Simulation summary

Formula  Symmetry  Case  Method  Surface energy [J/m2]
Ti3Bi  I4/mmm  (001) surface  PBEsol  1.42